HfCl4 on a hydroxylated hexagonal La2O3(0001) slab with 10.0 surface OH per nm² (coverage 0.83 per nm², intact) was studied in r²SCAN+rVV10 (remark: one of several forms of this termination; the surface is metastable, as it has a lower form; a bond of the surface opens), where its shortest adsorbate–surface Cl–La distance equals 3.13 Å, its shortest adsorbate–surface Hf–O distance equals 1.97 Å, its d_min(H···Cl) for O-H···Cl hydrogen bonds donated by the surface equals 2.18 Å and its maximum adsorption-induced Hf–Cl bond length change equals 0.263 Å.